First-principles data

AgAuSn6Bi2 (#5) by r²SCAN+rVV10 → ΔH_f 0.08 eV per atom
BaCaVO4 (#107) by LDA → ΔH_f -3.08 eV per atom
TaVSe5 (#107) by LDA (remark: doubtful: it includes the strain energy of another functional's geometry) → ΔH_f -0.10 eV per atom
CaTiGa4 (#191) by PBE (remark: doubtful: it includes the strain energy of another functional's geometry) → ΔH_f -0.31 eV per atom